First-principles data

| formula | case | method | remark | isotropic hyperfine parameter a for ¹¹B [MHz] | ¹¹B anisotropic hyperfine constant b (A∥ = a + 2b) [MHz] |
|---|---|---|---|---|---|
| zincblende boron nitride | nitrogen monovacancy next to a carbon-for-boron substitution, charge +1, spin 1/2, about C3v symmetry, nucleus: B with 4 N at 1.55 to 1.59 Å, 2.54 Å from the atom with the most spin, mean of 6 alike | r2SCAN on HSE06 geometries | in a test radical the isotropic part was over 25% off the all-electron value | 1.70 | 1.08 |